DFT results

IrO(hfac) on Ir(111), hfac: hexafluoroacetylacetonate / rev-vdW-DF2 / d_min(Ir_ads-Ir_surf) 2.47 Å / d_min(O–Ir), adsorbate O to surface Ir 1.98 Å / d_min(C–Ir), adsorbate C to surface Ir 2.15 Å / d_max(Ir-O) within the adsorbate 2.09 Å / d_max(O-C) within the adsorbate 1.42 Å / longest C-C bond length in the adsorbate 1.54 Å